{"formula": "Co2Ag2Cu3", "sg": "Cm", "xc": "HSE06", "density of states within about 0.2 eV of the Fermi energy [states/eV per atom]": 0.263, "electron spin polarization in an energy window around EF [%]": -12.86, "highest spin moment of any atom [μ_B]": 2.079}
{"formula": "MoCr2Ge", "sg": "Ama2", "case": "at 3 GPa", "xc": "revTPSS", "density of states within about 0.2 eV of the Fermi energy [states/eV per atom]": 0.694}
{"formula": "Cu3Co", "sg": "Pm-3m", "xc": "MN15-L", "density of states within about 0.2 eV of the Fermi energy [states/eV per atom]": 0.642, "⟨vF⟩ [10⁵ m/s]": 3.831, "electron spin polarization in an energy window around EF [%]": -60.28, "highest spin moment of any atom [μ_B]": 2.121}
{"formula": "Cu2Ge2SSe3", "sg": "I4/mmm", "case": "at a pressure of 4 GPa", "xc": "r2SCAN", "density of states within about 0.2 eV of the Fermi energy [states/eV per atom]": 0.460}
{"formula": "PbTi5", "sg": "Cmmm", "case": "(001)-plane biaxial strain: +1%", "xc": "OFR2", "density of states within about 0.2 eV of the Fermi energy [states/eV per atom]": 1.176}
{"formula": "GaAu2RhSc4", "sg": "R-3m", "case": "at a pressure of 1.5 GPa", "xc": "vdW-DF3-opt1", "density of states within about 0.2 eV of the Fermi energy [states/eV per atom]": 0.659}
{"formula": "Al3Nb4", "sg": "I4/mmm", "case": "under biaxial strain of +3% in the (001) plane, other dimensions fixed", "xc": "r2SCAN", "density of states within about 0.2 eV of the Fermi energy [states/eV per atom]": 0.829, "strain energy per atom [meV per atom]": 29.62, "average in-plane stress (tensile positive) [GPa]": 8.848}
{"formula": "In3Sb2As", "sg": "I4/mmm", "case": "+0.8% uniaxial strain along [110]", "xc": "PBEsol", "density of states within about 0.2 eV of the Fermi energy [states/eV per atom]": 0.551, "strain energy per atom [meV per atom]": 0.347, "stress along the uniaxial loading direction (positive for tension) [GPa]": 0.868}
{"formula": "Mn3CeB2", "sg": "P6/mmm", "xc": "LDA", "density of states within about 0.2 eV of the Fermi energy [states/eV per atom]": 1.126, "electron spin polarization in an energy window around EF [%]": -55.63, "highest spin moment of any atom [μ_B]": 1.301}
{"formula": "HgCu5", "sg": "Cmmm", "xc": "mBEEF", "density of states within about 0.2 eV of the Fermi energy [states/eV per atom]": 0.279}
{"formula": "Zr5Al2B3", "sg": "R-3m", "case": "on the lattice of Zr5Al2C3", "xc": "PBEsol", "density of states within about 0.2 eV of the Fermi energy [states/eV per atom]": 0.809}
{"formula": "InMg5", "sg": "Amm2", "xc": "HSEsol", "density of states within about 0.2 eV of the Fermi energy [states/eV per atom]": 0.359}
{"formula": "Zr2N2Te", "sg": "P-3m1", "xc": "LDA", "density of states within about 0.2 eV of the Fermi energy [states/eV per atom]": 0.136}
{"formula": "ZrV4", "sg": "I4/m", "xc": "r2SCAN", "density of states within about 0.2 eV of the Fermi energy [states/eV per atom]": 1.504}
{"formula": "Zn2MgS2Se", "sg": "I4mm", "xc": "LDA", "density of states within about 0.2 eV of the Fermi energy [states/eV per atom]": 0.086}
{"formula": "Sc4S3", "sg": "Cmmm", "case": "-1.5% biaxial strain in the (001) plane", "xc": "PBEsol", "density of states within about 0.2 eV of the Fermi energy [states/eV per atom]": 0.453, "strain energy per atom [meV per atom]": 5.132, "average in-plane stress (tensile positive) [GPa]": -2.835}
{"formula": "AlAg7", "sg": "Fmmm", "case": "sheared by +1.5% between the [010] and [100] axes", "xc": "HSE06", "density of states within about 0.2 eV of the Fermi energy [states/eV per atom]": 0.216, "strain energy per atom [meV per atom]": 0.561, "shear stress component [GPa]": 0.684}
{"formula": "Nb2SrBaO6", "sg": "Fm-3m", "xc": "PBEsol", "density of states within about 0.2 eV of the Fermi energy [states/eV per atom]": 0.236}
{"formula": "ZrNbN", "sg": "P4/nmm", "xc": "mBEEF", "density of states within about 0.2 eV of the Fermi energy [states/eV per atom]": 0.453}
{"formula": "FeTiGe", "sg": "P63/mmc", "xc": "PBEsol", "density of states within about 0.2 eV of the Fermi energy [states/eV per atom]": 0.879}
{"formula": "MoZrCN", "sg": "R3m", "case": "at a pressure of 3 GPa", "xc": "WC", "density of states within about 0.2 eV of the Fermi energy [states/eV per atom]": 0.377, "⟨vF⟩ [10⁵ m/s]": 4.968}
{"formula": "ZnPr2Si", "sg": "P4/mmm", "xc": "rVV10+U", "remark": "doubtful", "density of states within about 0.2 eV of the Fermi energy [states/eV per atom]": 0.492}
{"formula": "W", "sg": "Im-3m", "case": "-0.75% uniaxial strain along [111]", "xc": "HSE06", "density of states within about 0.2 eV of the Fermi energy [states/eV per atom]": 0.282, "⟨vF⟩ [10⁵ m/s]": 10.29}
{"formula": "AlGaCuAu", "sg": "F-43m", "xc": "N12", "density of states within about 0.2 eV of the Fermi energy [states/eV per atom]": 0.439, "⟨vF⟩ [10⁵ m/s]": 9.024}
{"formula": "Ta3BC3", "sg": "Imm2", "xc": "PBEsol", "density of states within about 0.2 eV of the Fermi energy [states/eV per atom]": 0.333}
{"formula": "AgCuBr6", "sg": "R-3", "xc": "PBEsol", "density of states within about 0.2 eV of the Fermi energy [states/eV per atom]": 0.974}
{"formula": "B2 SnTe", "case": "at a pressure of 2 GPa", "xc": "HSE06", "density of states within about 0.2 eV of the Fermi energy [states/eV per atom]": 0.580, "⟨vF⟩ [10⁵ m/s]": 9.160}
{"formula": "Hg2PbSe2Te", "sg": "P3m1", "xc": "LDA", "density of states within about 0.2 eV of the Fermi energy [states/eV per atom]": 0.234}
{"formula": "SnIn4C2Se", "sg": "P-6m2", "xc": "MN15-L", "density of states within about 0.2 eV of the Fermi energy [states/eV per atom]": 0.187}
{"formula": "Bi4Sc5Te", "sg": "I4/mmm", "case": "at the lattice parameters of Sc5Bi4Se", "xc": "BEEF-vdW", "density of states within about 0.2 eV of the Fermi energy [states/eV per atom]": 0.334}
{"formula": "MnRhCoSi", "sg": "F-43m", "case": "-2% biaxial strain in the (001) plane", "xc": "LDA", "density of states within about 0.2 eV of the Fermi energy [states/eV per atom]": 0.525, "⟨vF⟩ [10⁵ m/s]": 3.556, "electron spin polarization in an energy window around EF [%]": 7.14, "highest spin moment of any atom [μ_B]": 3.103, "magnetocrystalline anisotropy K per atom (K > 0 for an easy axis) [meV per atom]": 0.106, "K_MCA (> 0 for an easy axis) [MJ/m³]": 1.449}
{"formula": "MoReO6", "sg": "P4/mmm", "xc": "BLYP", "density of states within about 0.2 eV of the Fermi energy [states/eV per atom]": 0.164}